Computed values

Calculations on a strontium–vacancy defect pair (Sr_Hf–Vac_O) in ordered Hf₀.₅Zr₀.₅O₂ [Pc, no. 7] (polar orthorhombic phase, Hf and Zr in alternate (001) planes, charge -1, spin 1/2, on the O site with 2 Hf and 1 Zr at a mean 2.11 Å, about C1 symmetry, nucleus: Zr with 6 O at 2.03 to 2.24 Å, with the most spin) with DD-PBE0 on HSE06 geometries (remark: the isotropic part lacks core polarization) yield an axial hyperfine parameter b of ⁹¹Zr (defined by A∥ = a + 2b) of -14.9 MHz.
With PBEsol on HSE06 geometries, we obtain for a chlorine–yttrium defect pair (Cl_O–Y_Zr) in monoclinic zirconia [P2₁/c, no. 14] (charge +1, spin 1/2, on the O site with 3 Zr at a mean 2.09 Å, about C1 symmetry, nucleus: Zr with 6 O at 2.04 to 2.23 Å and 1 Cl at 2.57 Å, 4.92 Å from the atom with the most spin) (remark: this charge is never the stable one; the isotropic part lacks core polarization) an axial hyperfine parameter b of ⁹¹Zr (defined by A∥ = a + 2b) of -3.80 MHz.